Crystal  Space group  Case  Method  Remark  Result
sapphire (Al2O3)  -  O(i), net spin 2 μB at charge +2 and 1 μB at charge +1  DD-r²SCAN  the same atoms are lower as another defect; the spin is unsure; such values missed their lab check  relaxation energy in charge state +2, from the equilibrium geometry of charge state +1 1.50 eV; S (q = +2, from the q = +1 geometry) 27; 1D effective phonon energy ħΩ, charge +2, +2/+1 CCD 48 meV; relaxation energy in charge state +1, from the equilibrium geometry of charge state +2 1.92 eV; S (q = +1, from the q = +2 geometry) 31; 1D effective phonon energy ħΩ, charge +1, +2/+1 CCD 55 meV
β-Si3N4  -  Ag(Si), net spin 4 μB at charge +1 and 3 μB at charge 0  HSE06  the spin is unsure; such values missed their lab check  relaxation energy in charge state +1, from the equilibrium geometry of charge state 0 0.47 eV; S (q = +1, from the q = 0 geometry) 10; 1D effective phonon energy ħΩ, charge +1, +1/0 CCD 30 meV; relaxation energy in charge state 0, from the equilibrium geometry of charge state +1 0.52 eV; S (q = 0, from the q = +1 geometry) 11; 1D effective phonon energy ħΩ, charge 0, +1/0 CCD 33 meV
monoclinic HfO2  P21/c  Lu on Hf's site, net spin 2 μB at charge +1 and 1 μB at charge 0  HSE06  the same atoms are lower as another defect; from an extrapolated curve; such values missed their lab check  relaxation energy in charge state +1, from the equilibrium geometry of charge state 0 0.93 eV; S (q = +1, from the q = 0 geometry) 29
wurtzite GaN  P63mc  K on Ga's site, net spin 2 μB at charge 0 and 1 μB at charge -1  r2SCAN  the spin is unsure; such values missed their lab check  relaxation energy in charge state 0, from the equilibrium geometry of charge state -1 0.32 eV; S (q = 0, from the q = -1 geometry) 8.4; 1D effective phonon energy ħΩ, charge 0, 0/-1 CCD 26 meV; relaxation energy in charge state -1, from the equilibrium geometry of charge state 0 0.35 eV; S (q = -1, from the q = 0 geometry) 8.7; 1D effective phonon energy ħΩ, charge -1, 0/-1 CCD 29 meV
Si  -  Se(Si)-Se(Si) associate, net spin 0 μB at charge +2 and 1 μB at charge +1  DD-r²SCAN  such values missed their lab check  relaxation energy in charge state +2, from the equilibrium geometry of charge state +1 0.03 eV; S (q = +2, from the q = +1 geometry) 1.1; 1D effective phonon energy ħΩ, charge +2, +2/+1 CCD 23 meV; relaxation energy in charge state +1, from the equilibrium geometry of charge state +2 0.03 eV; S (q = +1, from the q = +2 geometry) 1.1; 1D effective phonon energy ħΩ, charge +1, +2/+1 CCD 23 meV
C  Fd-3m  H(i), net spin 1 μB at charge 0 and 0 μB at charge -1  DD-r²SCAN  such values missed their lab check  relaxation energy in charge state 0, from the equilibrium geometry of charge state -1 0.11 eV; S (q = 0, from the q = -1 geometry) 0.97; 1D effective phonon energy ħΩ, charge 0, 0/-1 CCD 118 meV; relaxation energy in charge state -1, from the equilibrium geometry of charge state 0 0.12 eV; S (q = -1, from the q = 0 geometry) 1.0; 1D effective phonon energy ħΩ, charge -1, 0/-1 CCD 120 meV
4H-SiC  -  Mo(Si), on the quasi-cubic site of Si, net spin 0 μB at charge +2 and 1 μB at charge +1  DD-r²SCAN  such values missed their lab check  relaxation energy in charge state +2, from the equilibrium geometry of charge state +1 0.34 eV; S (q = +2, from the q = +1 geometry) 4.0; 1D effective phonon energy ħΩ, charge +2, +2/+1 CCD 76 meV; relaxation energy in charge state +1, from the equilibrium geometry of charge state +2 0.34 eV; S (q = +1, from the q = +2 geometry) 4.0; 1D effective phonon energy ħΩ, charge +1, +2/+1 CCD 75 meV
quartz (SiO2)  P3_221  Se(O), net spin 1 μB at charge -1 and 0 μB at charge -2, in a metastable form at charge -2  r2SCAN  one charge is never the lowest (negative U); it has rearranged away from the named sites; one charge would lose its carrier to a band; from an extrapolated curve; such values missed their lab check  relaxation energy in charge state -2, from the equilibrium geometry of charge state -1 1.62 eV
InGaZnO4  P2/m  Mn(Ga), with its cations ordered, net spin 4 μB at charge 0 and 5 μB at charge -1  HSE06  from an extrapolated curve; such values missed their lab check  relaxation energy in charge state -1, from the equilibrium geometry of charge state 0 1.41 eV; S (q = -1, from the q = 0 geometry) 37